Calculated properties

Crystal; Space group; Functional; Absolute value of the spin moment μS at the Nb site (SOC included) [Bohr magnetons]; Absolute value of the spin moment μS at the Cr site (SOC included) [Bohr magnetons]; net spin magnetisation including spin-orbit coupling [μB per formula unit]
NbCrPt2; P4/mmm; r2SCAN meta-GGA; 0.62; 2.69; 2.00